DFT results

| Crystal | Symmetry | System | Functional | Remark | Result |
|---|---|---|---|---|---|
| tetragonal Zn$_{3}$Se$_{2}$Te | I$\bar{4}$m2, #119 | +3% uniaxial deformation along [100] | HSE06 hybrid DFT | - | onset of strong absorption (10 per μm) 3.453 eV; reflectance at 589 nm 21.39 %; refractive index at 589 nm 2.721; extinction coefficient at 589 nm 0.030; refractive index at 193 nm 2.412; extinction coefficient at 193 nm 2.471 |
| tetragonal zinc thallium cadmium fluoride (ZnTl$_{2}$CdF$_{6}$) | P4/mmm, #123 | P = 3 GPa | SevenNet-0 (machine-learned potential) | - | volume 15.8 Å³/atom |
| tetragonal strontium hafnium selenide (Sr$_{3}$Hf$_{2}$Se$_{7}$) | I4/mmm, #139 | - | r2SCAN meta-GGA | - | volume 28.6 Å³/atom |
| trigonal In$_{7}$GaSb$_{5}$As$_{3}$ | P3m1, #156 | P = 2 GPa | GAM | - | volume 33.2 Å³/atom |
| trigonal indium oxide (In$_{2}$O) | P$\bar{3}$m1, #164 | - | r2SCAN+rVV10 | - | computed band gap 0.00 eV |
| Mg2SeS | P-4m2 | -3% uniaxial strain along [100], other dimensions held | SevenNet-l3i5 (machine-learned potential) | - | energy relative to the unstrained cell 5.568 meV/atom; uniaxial stress, positive in tension -2.408 GPa |
| monoclinic As$_{2}$SSe$_{2}$ | C2/m, #12 | - | PET-OMAD-S+D3(BJ) (machine-learned potential) | - | shear modulus (Hill average) 28.32 GPa; Young's modulus (Hill average) 70.64 GPa; Poisson's ratio (Hill average) 0.247 |
| L12 VPd$_{3}$ | - | +3% uniaxial deformation along [001] | r2SCAN+SOC | - | largest orbital moment on one atom, in size 0.024 μB |
| hexagonal Nb$_{2}$SN | P6$_{3}$/mmc, #194 | - | PET-OMat-S (machine-learned potential) | without LO-TO splitting | highest zone-center phonon 507 cm-1 |
| rhombohedral Co$_{2}$NiAl$_{5}$ intermetallic | R$\bar{3}$m, #166 | P = 4.5 GPa | PBEsol+DMFT | - | largest lasting moment of a d shell in the paramagnet 0.584 μB; largest instantaneous moment of a d shell 1.504 μB; mass enhancement of the quasiparticles 1.929 |
| monoclinic sodium aluminum arsenide (Na$_{2}$Al$_{2}$As$_{3}$) | P2$_{1}$/c, #14 | (010) biaxial strain, ε$_{∥}$ = +2.4%, ε$_{⊥}$ = 0 | vdW-DF2 | - | computed smallest direct gap 1.292 eV |
| C4H12Br4FeP | F-43m | +2% biaxial strain in the (001) plane, other dimensions held | DFT-LDA | - | largest spin moment on one atom 3.575 μB |
| orthorhombic magnesium titanium oxide (Mg$_{2}$TiO$_{4}$) | Imma, #74 | - | GAM | - | computed smallest direct gap 3.351 eV |
| monoclinic ruthenium tungsten molybdenum oxide (RuWMoO$_{8}$) | Cm, #8 | (100) in-plane biaxial strain of -0.75% | PBEsol+DMFT | - | computed band gap 0.00 eV |
| tetragonal MnFe$_{2}$PtPd$_{2}$ intermetallic | P4mm, #99 | - | MACE-MPA-0 (machine-learned potential) | - | elastic constant C44 98.44 GPa; highest zone-centre vibration of the computed cell 230.6 cm⁻¹; Poisson's ratio (Hill average) 0.313; longitudinal speed of sound in a polycrystal 4.837 km/s; transverse speed of sound in a polycrystal 2.524 km/s; elastic Debye temperature 345.6 K |
| trigonal iron gallium oxide (Fe$_{2}$Ga$_{2}$O$_{5}$) | P$\bar{3}$m1, #164 | non-spin-polarized | HSE06 hybrid DFT | doubtful: it includes the strain energy of another functional's geometry | energy relative to the ferromagnetic start 1635 meV per Fe atom |